compound & symmetry & case & method & average outward relaxation of the first-neighbor shell around the defect [angstrom] & maximum atomic displacement in the host lattice [angstrom] \\
\hline
monoclinic ScCu$_{2}$AlO$_{4}$ & C2/m, #12 & neutral aluminum-on-scandium antisite defect (Al$_\text{Sc}$), 32-atom cell & DFT (PBEsol) & -0.143 & 0.154 \\